First-principles data

clean (101̄0) facet of wurtzite-structure ZnO, ligand transfer O* + CCl4 → O-CCl3* + Cl*, which hands Cl to a top Zn atom (originally bonded to 3 O), 1.34 nm² supercell | HSE06-D3(BJ)//r2SCAN+rVV10 (remark: not checked against measurements; other bonds change too) | transition-state energy relative to the final state, E_TS − E_FS: 3.72 eV
polar orthorhombic (Pca21) HfO2 with Fe on 6.25% of the cation sites and compensating vacancies on 1.56% of the O sites, stress-free, one quasi-random Hf30Fe2O63 cell, single domain, axis 1 the long one and 3 along the polarization as counted from fluorite | r2SCAN+rVV10 (remark: not checked against measurements) | d33: -2.3 pm/V | d31: -4.5 pm/V | d32: -2.1 pm/V | d15: -4.2 pm/V | d24: 6.5 pm/V | effective piezoelectric coefficient d33,f of a clamped film along c: -4.15 pm/V
the reaction Al(dmap)Cl2* → Al(dmap)Cl* + Cl* on Al-terminated θ-CuAl2(001), dmap: 1-dimethylamino-2-propoxide | r2SCAN+rVV10//rev-vdW-DF2 (remark: the same calculation in rev-vdW-DF2 missed its lab check) | energy barrier for the surface reaction from the adsorbed initial state: 0.31 eV | E_TS − E(gas-phase reactant): -1.58 eV
B2/t-MoSi₂(112) (Si-terminated) | rev-vdW-DF2 | sum of net atomic Bader charges over the adsorbate: -1.75 e | work function shift on adsorption at 1 adsorbate per 1.24 nm²: 0.26 eV | upper end of the adsorbate's harmonic vibrational spectrum: 1135 1/cm